When a Zn atom (bonded to 4 O; to 5 O without the defect; 3.12 Å from the defect) at interstitial H (charge -1; as a hydroxyl; nearest metals Ga at 2.6 Å, Ga at 2.6 Å, Zn at 3.1 Å, Zn at 3.1 Å and Zn at 3.2 Å) in amorphous InGaZnO4 (cooled at 3 K/ps) is calculated with r2SCAN (remark: not checked against measurements; a learned potential made the glass; metals trap two of the electrons, and in HSE06 such forms are almost never as stable as charge +1; includes a lasting rearrangement of the glass; without the cell's charged background, about 0.2 eV higher per unit of positive charge; with the core hole its sign may differ), the initial-state Zn 1s binding energy relative to the average for zinc in the defect-free film is 0.29 eV and the Zn 1s binding energy shift in the initial-state approximation, relative to the same atom without the defect is 0.31 eV.

When the gas-phase reaction SnCl4(thf) → SnCl4 + THF (thf: tetrahydrofuran) is calculated with a collision-limit estimate on PBE0-D3(BJ) (remark: not checked against measurements; at the collision or kT/h limit), the log₁₀ of the upper-bound high-pressure-limit rate coefficient in s⁻¹ at 200 °C is 13.0.

When an O atom (bonded to 2 Zr at 2.05 to 2.37 Å and 2 Hf at 2.17 to 2.30 Å; 5.6 Å into the amorphous Hf0.5Zr0.5O2 from the interface) in a stack of all-amorphous Hf$_{0.5}$Zr$_{0.5}$O$_2$-on-SiO$_2$ stack is calculated with PBEsol ΔSCF on HSE06 geometries (remark: atoms' shifts narrowly missed their lab check; one small model of the interface), the core-level shift (CLS) of O 1s from its mean binding energy at interior sites of the amorphous Hf$_{0.5}$Zr$_{0.5}$O$_2$ is -0.01 eV, the initial-state ΔBE(O 1s) vs. mean line in the a-Hf$_{0.5}$Zr$_{0.5}$O$_2$ interior is 0.02 eV and the O 1s final-state shift vs. the mean BE inside the a-Hf$_{0.5}$Zr$_{0.5}$O$_2$ layer is -0.03 eV.

We ran DLPNO-CCSD(T)/CBS//B3LYP-D4 plus ωB97M-V/SMD solvation on the aqueous cleavage of the Si-Si bond of Si(SiH3)(PH2)(OH)-SiH3 (a cluster model of silicon with phosphorus) by F⁻ (associative attack at 1 molar etchant, with 3 more water molecules included explicitly) (remark: this method missed its lab check) and found that its free energy of activation ΔG$_{act}$ (25 °C, max. rise from reactants or any prior minimum) is 71.8 kJ/mol and its per-bond log10 TST rate (rate in s⁻¹) for 1 M etchant at T = 25 °C is 0.2.

We ran optB88-vdW//r2SCAN+rVV10 on the reaction AlEt3 → AlEt2* + Et* (AlEt3 = triethylaluminium) at a full inhibitor layer of aniline (bound by aniline → C6H6N* + ½ H2; 2.6 per nm²) on clean Mo(110) (cell footprint 1.54 nm²) (remark: not checked against measurements; from a constrained structure, not a true saddle; the inhibitors move aside, over an unknown barrier; the true top may be higher) and found that its ΔE$_{TS}$ (vs. separated reactants) is 2.02 eV, its ΔE‡ (from the adsorbed state) is 3.16 eV and its change in transition-state energy on inhibition, inhibited minus uninhibited, most favourable site on each surface is 4.09 eV.

When a Zn atom (bonded to 4 O at 1.93 to 1.97 Å) in amorphous indium gallium zinc oxide with an atomic ratio of In:Ga:Zn = 1:1:2 (sample 5, generated by quenching, no defect introduced) is calculated with r2SCAN (remark: such values missed their lab check; a learned potential made the glass), the ⁶⁷Zn NMR quadrupolar coupling parameter C_Q is -9.9 MHz and the asymmetry η$_Q$ of the quadrupole coupling tensor is 0.52.

When Ag_3 cluster adsorbed on Al(111) (lowest-energy structure found, unreacted with the surface) is calculated with PBEsol (remark: the same calculation in r2SCAN+rVV10 missed its lab check), the energy per atom to break the cluster up completely into isolated adatoms on the surface is 0.26 eV, the ΔE for detaching one adatom to infinite separation on the surface is 0.46 eV, the ΔE per atom relative to bulk metal is 0.33 eV and the E$_b$ = (E$_{slab}$ + n E$_{atom}$ − E$_{cluster}$/slab)/n is 2.76 eV.

When the saddle-point configuration for an inward B hop at the Ru(0001) surface (1.7 × 10¹⁴ B atoms/cm², between the preferred subsurface site in the top 2.15 Å and the preferred site 2.15–4.3 Å deep) is calculated with rev-vdW-DF2, the h_B above the clean-surface top atomic plane is -2.03 Å, the nearest B–Ru separation is 1.86 Å and the AIM atomic charge q_B is 0.75 e.

We ran transition-state theory on r2SCAN+rVV10 on tricarbonyl(trimethylenemethane)ruthenium adsorbed on a full inhibitor layer of pivalic acid (bound by tBuCOOH → C5H9O2* + ½ H2; 3.4 per nm²), less one molecule per cell, on bare Cu(111) (1.48 nm² cell) (remark: not checked against measurements; the inhibitors move aside, over an unknown barrier; with estimated vibrations) and found that its Arrhenius activation energy for molecular desorption (250 °C) is 1.20 eV, its log10 of the prefactor of molecular desorption in s⁻¹ at 250 °C is 17.6, its log10(k$_{des}$/s⁻¹) for molecular desorption at 150 °C is 3.3, its log10(k$_{des}$/s⁻¹) for molecular desorption at 250 °C is 6.1 and its log10(k$_{des}$/s⁻¹) for molecular desorption at 350 °C is 7.9.

When the reaction dmbd* → CH3C(CH)C(CH2)CH3* + H* on Ru/Si-terminated CsCl-type RuSi(110) (dmbd: 2,3-dimethylbutadiene) is calculated with harmonic transition-state theory on r2SCAN+rVV10//rev-vdW-DF2 (remark: the same calculation in rev-vdW-DF2 missed its lab check on barriers), the log10 of the forward rate coefficient in s⁻¹ at 200 °C is 1.0, the log10 of the forward rate coefficient in s⁻¹ at 300 °C is 3.0, the log10 of the forward rate coefficient in s⁻¹ at 400 °C is 4.5, the log10 of the reverse rate constant in s⁻¹ at 300 °C, per site at unit coverages is 5.4 and the log10 of the reactive sticking coefficient at 300 °C is -1.9.

We ran PBEsol ΔSCF on r2SCAN+rVV10 geometries on a surface Si atom (bonded to 4 Ni and Si, and to Si of the adsorbate; 0.1 Å above the adsorbate-free surface's top heavy atom) beside reacted SiHCl3 (split into Cl2HSi (on Ni and Si) and Cl (on Si)) on pristine NiSi(010) in the Pnma setting with b as the smallest lattice parameter (surface coverage 0.89 nm⁻²) (remark: its lab check passed, but had no case like this; the thin slab distorts; the surface is metastable, as it has a lower form; other products may be lower) and found that its binding energy E$_b$ of the silicon 2p3/2 level with respect to the Fermi energy after calibration to one experimental line is 99.41 eV and its Si 2p3/2 binding energy shift relative to the substrate peak is -0.36 eV.

We ran ωB97X-D3(BJ) on gaseous Hdmae⁺ (doublet, cation of: 2-dimethylaminoethanol) and found that its Hirshfeld charge per CH$_3$ group is 0.28 e, its N Hirshfeld charge is 0.10 e, its least positive Hirshfeld (stockholder) charge carried by any one CH$_2$ group is 0.16 e, its most positive Hirshfeld charge on a single CH$_2$ group is 0.19 e, its Hirshfeld partial charge on the OH unit is -0.02 e and its sum of Hirshfeld atomic spin populations within each CH$_3$ group is 0.12.

We ran B3LYP-D4/C-PCM with 12 explicit outer waters on [BiF$_2$(H$_2$O)$_5$]⁺(aq) (pent. bipyramidal, mult. = 1) and found that its mean distance from bismuth to the coordinated fluorine atoms is 2.200 Å, its mean Bi–O(aqua) distance is 2.596 Å, its number of solute–outer water hydrogen bonds with the solute as donor is 10 and its number of hydrogen bonds accepted from outer-sphere water molecules is 6.

When Mg3Ir (P63/mmc) (r2SCAN structure) is calculated with PBEsol + Boltzmann transport with a constant mean free path (remark: the same calculation in r2SCAN missed its lab check), the low-field ordinary Hall constant at 295 K for a field applied along the a direction (positive if hole-like) is 1.03 ×10⁻¹⁰ m³/C, the low-field ordinary Hall coeff. (295 K, B ∥ c, n-type negative) is 0.753 ×10⁻¹⁰ m³/C and the ordinary R$_H$ at 295 K (low-field limit, directional average, negative if electron-like) is 0.939 ×10⁻¹⁰ m³/C.

When CH3C(CH)N* → CH3C(C)N* + H* on the Al-terminated Al3Ta(110) surface is calculated with r2SCAN+rVV10//rev-vdW-DF2 (remark: the same calculation in rev-vdW-DF2 missed its lab check; no saddle, as the path falls straight to the products), the top of the proposed energy profile, referenced to the adsorbed reactant is 1.47 eV.

We ran scalar-relativistic Hartree-Fock on the Si–Bi pair (neutral atoms, isolated) (lowest state found, referenced to the free atoms) (remark: not checked against measurements) and found that its interatomic potential at 0.25 Å is 10812.8 eV, its interatomic potential at 0.3 Å is 6962.9 eV, its interatomic potential at 0.35 Å is 4718.1 eV, its interatomic potential at 0.4 Å is 3304.9 eV, its interatomic potential at 0.45 Å is 2364.9 eV and its interatomic potential at 0.5 Å is 1728.8 eV.